Computed values

Q: What does HSE06 give for a neutral In-on-Ca antisite in Ca2Pt3InGa4 [P-4m2] (30-atom cell, from the pure elements) (remark: doubtful: it includes the strain energy of another functional's geometry)?
A: The formation energy is 2.32 eV.

Task: estimate the r2SCAN result for Cu2ZnSnS4 [P-42c].
Answer: calculated widest gap near the Fermi level 0.452 eV and calculated gap between filled and empty levels 0.452 eV

Q: What does PET-OMat-S (machine-learned potential) give for a (100)-oriented surface of tetragonal Sr2Fe2OSe2F2 [I4/mmm] (thickness t = 6.0 Å)?
A: The surface energy is 0.77 J/m2.

Task: estimate the r²SCAN+SOC result for a (110)-oriented surface of tetragonal Ti5Ru3 [P4/mmm] (thickness t = 4.3 Å).
Answer: density of states within about 0.2 eV of the Fermi level 1.215 states/eV per atom

Q: What does HSE06 give for Ba2PtZn3Ga4 [P-4m2]?
A: The density of states within about 0.4 eV of the Fermi level is 0.407 states/eV per atom.

Q: What does r²SCAN+SOC give for a (001)-oriented surface of monoclinic Ba4PtP [C2/c] (thickness t = 6.3 Å)?
A: The density of states within about 0.2 eV of the Fermi level is 0.823 states/eV per atom.

Q: What does HSE06 give for the (100) surface of Cs2OsO2Cl4 [I4/mmm] (10.8 Å film)?
A: The surface energy is 0.10 J/m2.

Q: What does PBEsol give for trigonal Li3AcBi2 [P-3m1]?
A: The shear modulus (Hill average) is 26.52 GPa, the Young's modulus (Hill average) is 64.59 GPa, the elastic constant C11 is 80.47 GPa, the elastic constant C12 is 13.64 GPa, the elastic constant C13 is 19.27 GPa and the elastic constant C33 is 78.01 GPa.

Task: estimate the HSE06 result for the (101) surface of BaIn2Te4 [P4/nbm] (10.9 Å film).
Answer: mean distance to the nearest neighbour 2.848 Å, distance between the film's outermost nuclei 10.09 Å and shortest distance between two atoms 2.628 Å

Q: What does r2SCAN give for NaAg3Te4O14 [C2/m]?
A: The mean distance from Ag to its 2 nearest neighbours is 2.420 Å and the mean distance from Na to its 2 nearest neighbours is 2.298 Å.

Q: What does AM05 give for hexagonal La3HfBi5 [P6_3/mcm]?
A: The density of states within about 0.4 eV of the Fermi level is 0.394 states/eV per atom.

Task: estimate the HSE06 result for trigonal Ba3CaFe2O9 [P-3m1].
Answer: calculated widest gap near the Fermi level 2.138 eV, calculated gap between filled and empty levels 2.138 eV and largest spin moment on one atom 2.739 μB

Task: estimate the BEEF-vdW result for substitutional lead on the indium site (Pb_In) in tetragonal MnRh2In [P4/mmm] (-1% (001) epitaxial strain, dopant fraction 1/8).
Answer: density of states within about 0.4 eV of the Fermi level 0.565 states/eV per atom, spin polarisation near the Fermi level 59.62 %, net spin moment of the cell 35.45 μB and largest spin moment on one atom 3.631 μB

Task: estimate the r2SCAN result for substitutional bismuth on the tellurium site (Bi_Te) in trigonal In2Te [P-3m1] (1/9 substitution) (remark: doubtful).
Answer: density of states within about 0.4 eV of the Fermi level 0.260 states/eV per atom

Q: What does r2SCAN give for a (001)-oriented surface of orthorhombic Au3CuIn [Pmmn] (thickness t = 15.6 Å)?
A: The work function is 4.19 eV.

Task: estimate the r²SCAN+rVV10 result for a neutral Cu interstitial in Cu4MnSe4 [I-42m] (36-atom cell).
Answer: density of states within about 0.4 eV of the Fermi level 0.450 states/eV per atom, spin polarisation near the Fermi level 43.92 %, net spin moment of the cell 13.69 μB and largest spin moment on one atom 3.913 μB

Task: estimate the HSE06 result for Pt substituting for Fe in ScFeGe [P4/nmm] (1 in 8) (remark: doubtful: it includes the strain energy of another functional's geometry).
Answer: substitution energy -1.14 eV

Task: estimate the GW (G0W0 from r²SCAN) result for half-Heusler VCoGe.
Answer: calculated widest gap near the Fermi level 0.800 eV and calculated gap between filled and empty levels 0.800 eV

Q: What does MACE-MPA-0 (machine-learned potential) give for tetragonal Ta2WMo3N4 [P4mm] (remark: without LO-TO splitting)?
A: The highest zone-center phonon frequency is 490 cm-1.

Q: What does RPA@r²SCAN give for monoclinic Ga3SiCPN2 [Pm]?
A: The formation energy is -0.32 eV/atom.

Task: estimate the SevenNet-l3i5 (machine-learned potential) result for substitutional selenium on the fluorine site (Se_F) (site 1 of 3) in triclinic Cs3YF6 [P-1] (1/18 substitution).
Answer: substitution energy 4.89 eV

Q: What does BEEF-vdW give for neutral antisite ruthenium on the gallium sublattice (Ru_Ga) (5-fold site) in tetragonal LaRuNiGa2 [P4/nmm] (simulation box of 30 atoms)?
A: The density of states within about 0.4 eV of the Fermi level is 0.750 states/eV per atom.

Task: estimate the PET-OMat-S (machine-learned potential) result for tetragonal Sc2TiMnSi2 [P-4m2].
Answer: shear modulus (Hill average) 50.72 GPa, Young's modulus (Hill average) 130.5 GPa, elastic constant C11 122.5 GPa, elastic constant C12 95.50 GPa, elastic constant C13 70.03 GPa and elastic constant C33 213.3 GPa

Task: estimate the PBEsol result for P substituting for Se in BeZnSeTe [R3m] (1 in 7).
Answer: calculated widest gap near the Fermi level 1.574 eV

Q: What does r2SCAN give for a (010)-oriented surface of orthorhombic LiNd2O3H [Immm] (thickness t = 7.3 Å)?
A: The surface energy is 1.10 J/m2.

Task: estimate the r2SCAN result for neutral interstitial carbon (C_i) in cubic Nb3W5 [Im-3m] (simulation box of 32 atoms).
Answer: largest shift of a host atom 0.323 Å

Task: estimate the HSE06 result for substitutional lanthanum on the uranium site (La_U) in hexagonal UB2 (uranium diboride) [P6/mmm] (1/12 substitution).
Answer: substitution energy 2.30 eV

Q: What does PBEsol+DMFT give for substitutional ruthenium on the cobalt site (Ru_Co) (site 4 of 7) in trigonal IrRh6Co7 [P3m1] (doped with 14.3% ruthenium)?
A: The largest lasting moment of a d shell in the paramagnet is 1.123 μB and the largest instantaneous moment of a d shell is 1.786 μB.

Q: What does HSE06 give for substitutional cadmium on the indium site (Cd_In) (11-fold site) in trigonal Cu2In3 [P-3m1] (1/18 substitution)?
A: The density of states within about 0.4 eV of the Fermi level is 0.292 states/eV per atom.

Task: estimate the PBEsol+DMFT result for a free-standing 2D crystal of monoclinic MnGeS4 [C2/m] (2-layer slab).
Answer: calculated band gap 0.00 eV

Task: estimate the MACE-MPA-0 (machine-learned potential) result for a (11-20)-oriented surface of rhombohedral Mg2YCu2Ge2 [R-3m] (thickness t = 4.2 Å).
Answer: surface energy 0.88 J/m2

Task: estimate the DD-r²SCANH result for substitutional bismuth on the silicon site (Bi_Si) in C40 chromium disilicide (1/18 substitution) (remark: doubtful: the k-mesh, or the interpolation on it, may be too coarse).
Answer: calculated gap between filled and empty levels 0.131 eV